First-principles data

Calculations on an O atom (bonded to 2 In and 2 Zn; 2.79 Å from the defect) at interstitial H (charge -1; as H on metal; nearest metals Zn at 1.6 Å, Zn at 1.8 Å, Zn at 3.0 Å, Zn at 3.6 Å and Ga at 3.7 Å) in amorphous In-Ga-Zn oxide (In:Ga:Zn = 3:1:2) with r2SCAN meta-GGA (remark: not checked against measurements; a learned potential made the glass; usually not the lowest form at this charge; includes a lasting rearrangement of the glass; without the cell's charged background, about 0.2 eV higher per unit of positive charge; with the core hole its sign may differ) yield an O 1s BE shift (initial state only) vs. mean O BE of the defect-free film of -0.17 eV and an O 1s binding energy shift without final-state effects, relative to the same atom in the absence of the defect of -0.21 eV. Calculations on a Ga atom (bonded to 4 O at 1.80 to 1.86 Å) in a-InGaZnO (In:Ga:Zn = 1:2:1) (pristine, quenched model 8) with r2SCAN meta-GGA (remark: such values missed their lab check; a learned potential made the glass) yield a gallium-71 quadrupolar coupling C_Q of -14.2 MHz and a quadrupolar asymmetry parameter η_Q of 0.49. With optB88-vdW//rev-vdW-DF2, we obtain for CH3OH* → CH3O* + H* on Cp-precovered Mo(321) (2.4 Cp/nm²) (supercell area of 1.67 nm²) (remark: the same calculation in rev-vdW-DF2 missed its lab check on clean surfaces' barriers; the layer has a lower arrangement that the search missed; any barrier to entering the layer is left out) a transition-state energy relative to the gas-phase reactant of -0.41 eV. With harmonic transition-state theory on RPBE//rev-vdW-DF2, we obtain for the reaction Rh(EtCp)(chd)* + O* → Rh(cyclo[C(CHCH3)CHCHCHCH])(chd)* + OH* on Rh(111) (chd: 1,3-cyclohexadiene) (remark: an adsorbate's ring lies on the surface, and has nearly left its metal) a log10 of the reverse rate coefficient in s⁻¹ per surface site at 300 °C, for unit coverages of the reacting species of 0.6. Calculations on the gas-phase dissociation GeMe3(dmp) → GeMe3 + dmp (dmp: 3-dimethylaminopropyl) with PBE0-D3(BJ)//ωB97X-D3(BJ) (remark: not checked against measurements) yield a BDE at 0 K of 3.20 eV. With PBEsol ΔSCF on r2SCAN+rVV10 geometries, we obtain for a C atom (bonded to H, 2 C and Hf; one of 10 alike) of intact adsorbed HfCp2Cl2 on clean TiN(100) (adsorption density 0.86 nm⁻²) (remark: its lab check passed, but had no case like this; the hole is probably overscreened in this small cell; a charge-transfer final state, so the main line may lie higher) a C 1s binding energy (referenced to the Fermi level, calibrated to one measured line) of 285.42 eV. With PBEsol on rescaled r2SCAN geometries (VASP), we obtain for thallium on a boron site at a coherent twin boundary (CTB) on (111) in cubic BP in F-43m (rotation-type twin, net charge 0, vs. the equivalent bulk site) (remark: not checked against measurements) a site energy at 1.0 Å from the fault center toward the anion face (hexagonal stacking) of -0.226 eV and an E_site at d = 1.6 Å from the fault center (cation-face side, cubic layer) of -0.138 eV. Calculations on nitrogen incorporated on the oxygen sublattice in ordered Hf0.5Zr0.5O2 in Pc (O site, 2 Hf + 2 Zr neighbours at a mean 2.19 Å, net moment 1 μB at charge +4 and 0 μB at charge +3) with HSE06 hybrid DFT (remark: it has rearranged away from the named sites; one charge is never the lowest (negative U); such energies were too low in their lab check) yield an E_em for electron capture at q = +4 (vertical, if radiative) of 3.00 eV. With RPBE//rev-vdW-DF2, we obtain for Al(Me-amd) adsorbed on Al/Cu-terminated η2-CuAl(001) (axes b < c < a) (Me-amd: N,N'-dimethylacetamidinate) (remark: the same calculation in rev-vdW-DF2 missed its lab check) a ΔE_form (ref. Al(s), CH4(g), NH3(g), H2(g)) of 4.97 eV. With DD-RSH-CAM, we obtain for the gold interstitial in GaSb-I (remark: an unsure finite-size correction; a lower state may be missing; spin-orbit coupling matters here, and is left out; less sure for a partly filled d or f shell; a charge may not be stable; this method missed its lab check) an E(1+/0) - E_VBM of 0.78 eV, an E_CBM - E(1+/0) of 0.24 eV, an E(0/1−) - E_VBM of 0.93 eV and an E_CBM - E(0/1−) of 0.08 eV. With binary-encounter-Bethe (BEB) theory on G0W0 levels//ωB97X-D3(BJ), we obtain for gaseous MoCp2Cl (name: chlorobis(cyclopentadienyl)molybdenum) (remark: not checked against measurements) an electron collisional ionisation rate coefficient in a Maxwellian plasma with kT_e = 2 eV of 2.6e-15 m³/s, an electron collisional ionisation rate coefficient in a Maxwellian plasma with kT_e = 3 eV of 1.4e-14 m³/s, an electron collisional ionisation rate coefficient in a Maxwellian plasma with kT_e = 5 eV of 6.7e-14 m³/s and an electron collisional ionisation rate coefficient in a Maxwellian plasma with kT_e = 10 eV of 2.8e-13 m³/s. Calculations on the breaking by F⁻ in the presence of NH4⁺, in water, of the Si-Si bond of an edge SiF2-Si on a ten-atom silicon cage capped with H (a (100)-face cluster model of silicon) (with 3 extra water molecules treated explicitly, 1 mol L⁻¹ preassembled etchant, via an associative pathway) with ωB97M-V/C-PCM//B3LYP-D4 (remark: this method missed its lab check) yield a Gibbs free energy change from the separated reactants to the product complex at 25 °C of -109.3 kJ mol⁻¹. With HSE06-D3(BJ)//r2SCAN+rVV10 with a ωB97M-V cluster correction, we obtain for the reaction N-H* + AlMe2Cl → N-AlMe2* + HCl (first ligand exchange) on β-Si3N4(0001) with NH2 at 6.0 × 10¹⁴ cm⁻² and NH at 6.0 × 10¹⁴ cm⁻² (cell area 1.50 nm²) (remark: not checked against measurements) an adsorption energy prior to reaction (negative values indicate binding) of -1.86 eV, a final-state energy with the by-product desorbed, referenced to the isolated reactants of 0.19 eV, a reaction energy from isolated reactants to adsorbed products (before desorption) of -0.08 eV and an energy of desorption of the volatile reaction product of 0.27 eV. With r2SCAN ΔSCF, we obtain for an O atom (neighbours Ga at 1.79 Å (which has 4 O), In at 2.06 Å (4 O), Zn at 2.08 Å (5 O); 3.28 Å from the defect) at an O vacancy holding one H (charge -1; as H on metal; the missing O was bonded to 3 In and 1 Ga; nearest metals Ga at 1.6 Å, In at 1.8 Å, In at 2.3 Å, In at 2.7 Å and In at 3.4 Å) in a-InGaZnO (In:Ga:Zn = 3:1:1) (remark: not checked against measurements; a learned potential made the glass; metals trap two of the electrons, and in HSE06 such forms are almost never as stable as charge +1; without the cell's charged background, about 0.2 eV higher per unit of positive charge) a ΔBE(O 1s) relative to the O mean in the defect-free film of -0.11 eV. Calculations on V_O near the interfaces of SiO2 on polar-terminated GaN (3.0 Å into the amorphous SiO2 from interface 1, the Ga face, (0001), of GaN against SiO2, total charge 0, reaction: among the atoms of Si-Si + HF, a step that breaks Ga-F, Si-Si and O-H and forms Ga-H, Si-F and Si-F) with r2SCAN + harmonic transition-state theory (remark: one path at one site in one model; a more direct path may be much lower; more than one step, with one saddle converged; only H's modes are counted, with one too many at the saddle; no tunnelling; not checked against measurements) yield a hydrogen/deuterium rate ratio of the forward reaction at 125 °C of 2.5, a hydrogen/deuterium rate ratio of the forward reaction at 400 °C of 1.6, a k_r,H/k_r,D at 125 °C of 1.1 and a k_r,H/k_r,D at 400 °C of 1.1. With PBE0-D3(BJ)/SMD//B3LYP-D4 with 12 explicit outer waters, we obtain for the aqueous complexation reaction [Cr(H2O)6]³⁺ + I⁻ = [CrI(H2O)5]²⁺ + H2O (remark: the same calculation in ωB97M-V/SMD missed its lab check; the method's mean absolute error on like measurements is 3.3 log units) a log10 K_assoc at T = 25 °C of -4.2. Calculations on Te on As's site next to a vacancy of Ga in zinc-blende GaAs in F-43m (net spin 1 μB at charge -1 and 0 μB at charge -2) with HSE06 hybrid DFT (remark: from an extrapolated curve; such values missed their lab check) yield a structural relaxation energy of the q = -1 state from the atomic positions of the q = -2 state of 0.14 eV and a Huang-Rhys parameter for charge state -1, from the relaxed geometry of charge state -2 of 12. Calculations on the Ag(111) surface carrying 3.5 adsorbed bromine atoms per nm², with no termination before adsorption (0.86 nm² supercell) with r2SCAN+rVV10 yield an average Bader charge of added Br at an fcc hollow site, bonded to 3 Ag of -0.44 e and an average Br-Ag bond length for added Br at an fcc hollow site bonded to 3 Ag of 2.731 Å. With r2SCAN+rVV10, we obtain for magnesium and niobium co-doped tetragonal-phase HfO2 (P42/nmc), at 3.12% and 6.25% of cation sites, respectively (unstressed, disorder represented by a single Hf29Nb2MgO64 quasirandom cell) a calculated density of 10.097 g cm⁻³. Calculations on an O atom (bonded to 1 In and 3 Zn; 2.84 Å from the defect) at interstitial H (charge +1; as a hydroxyl; nearest metals Zn at 2.4 Å, In at 2.6 Å, In at 2.7 Å, In at 2.7 Å and Zn at 3.0 Å) in amorphous InZnO_x (In/Zn = 2/1) with r2SCAN meta-GGA (remark: not checked against measurements; a learned potential made the glass; includes a lasting rearrangement of the glass; without the cell's charged background, about 0.2 eV higher per unit of positive charge; with the core hole its sign may differ) yield an O 1s BE shift (initial state only) vs. mean O BE of the defect-free film of -0.42 eV and an O 1s binding energy shift without final-state effects, relative to the same atom in the absence of the defect of -0.12 eV. With HSE06 hybrid DFT, we obtain for V_O near the SiO2/Si(110) interface (site in the amorphous SiO2 film, 4.3 Å off interface 1, CN = 2 (Si)) (remark: one site in one model; one charge is only metastable; this method missed its lab check; includes rebonding) an offset ΔQ of the potential energy minima in the configuration coordinate diagram, +1/0 of 13.6 amu^½ Å. With r2SCAN meta-GGA, we obtain for an O atom (bonded to 3 In and 1 Ga; 3.78 Å from the defect) at an O vacancy (charge +2; the missing O was bonded to 2 In and 1 Ga; nearest metals Ga at 2.0 Å, In at 2.3 Å, In at 2.5 Å, Ga at 2.7 Å and In at 3.0 Å) in amorphous InGaO_x (In/Ga = 2/1) (remark: such values missed their lab check; a learned potential made the glass) a nuclear quadrupole coupling constant C_Q of ¹⁷O of -2.65 MHz and a quadrupolar asymmetry parameter η_Q of 0.35. Calculations on boron incorporated on the silicon sublattice paired with nitrogen incorporated on the oxygen sublattice in α-quartz O2Si (lowest-energy configuration for each charge state) with r2SCAN meta-GGA (remark: the spin is unsure; not checked against measurements) yield an E(0/1−) - E_VBM of 2.55 eV, a pressure coefficient of ε(0/-1) − E_V of -18 meV/GPa and a rate of change with pressure of E_C − E_T for the (0/-1) level of 111 meV/GPa. With PBEsol on HSE06 geometries, we obtain for lithium incorporated on the gallium sublattice paired with nitrogen incorporated on the oxygen sublattice in monoclinic Ga2O3 (q = +2, S = 1/2, Ga site (4 O neighbors, d_avg = 1.84 Å) and O site (3 Ga neighbors, d_avg = 1.87 Å), point group ~C1) a combined contribution of all gallium atoms to the net spin magnetisation of 0.04 electrons, a combined contribution of all lithium atoms to the net spin magnetisation of 0.02 electrons, a combined contribution of all nitrogen atoms to the net spin magnetisation of 0.50 electrons and a combined contribution of all oxygen atoms to the net spin magnetisation of 0.44 electrons.